Calculated properties

Rh2O3(II)-type Ga2O3 by HSE06 hybrid DFT => theoretical smallest valence-to-conduction band separation at the same k-point 4.46 eV [measured: Ga2O3 (β, C2/m): smallest direct gap 4.9 eV (ARPES)]
TiCl2 (space group P-3m1) by HSE06 hybrid DFT => theoretical smallest valence-to-conduction band separation at the same k-point 2.90 eV, ρ 2.48 g/cm3 [measured: TiCl2 (C6, P-3m1): density 3.13 g/cm³]
MnOCl2 (space group Immm) by r2SCAN+U+rVV10 => average volume per atom 17.1 Å3/atom
YSn2IF6 (space group R-3m) by HSE06 hybrid DFT => theoretical band-gap energy 3.41 eV
LiTlZn2Te4 (space group I-42m) by r2SCAN+rVV10 => magnetic moment per atom 0.00 μB/atom
Fe2Pd3Pt3 (space group Pmmm) by r2SCAN meta-GGA (remark: the magnetic order is undecided) => maximum local moment m_max 3.57 Bohr magnetons, magnetization 0.94 T, modulus of the electron spin polarization P(EF) 44 %, magnetic energy difference ΔE = E_other − EFM (lowest-energy other order) 2 meV per magnetic atom
LuCo2GeSi (space group P4/nmm) by r2SCAN meta-GGA => magnetic moment per atom 0.00 μB/atom
Sr2MnSF4 (space group P63/mmc) by r2SCAN+U => maximum local moment m_max 4.24 Bohr magnetons, magnetization 0.00 T, magnetic energy difference ΔE = E_other − EFM (lowest-energy other order) -61 meV per magnetic atom
Cs2CoMnS4 (space group Imm2) by r2SCAN meta-GGA => maximum local moment m_max 3.14 Bohr magnetons, magnetization 0.00 T, magnetic energy difference ΔE = E_other − EFM (lowest-energy other order) -315 meV per magnetic atom
CaO2H2 (space group P-3m1) by DFT (PBE) => theoretical band-gap energy 4.09 eV
Ce2PtSi3 (space group P6/mmm) by r2SCAN meta-GGA => average volume per atom 21.0 Å3/atom
Sc5NiSi2 (space group Amm2) by r2SCAN meta-GGA => ρ 3.64 g/cm3, cohesive energy (E_coh) 4.86 eV/atom, electronic DOS g(EF) 0.923 per eV per atom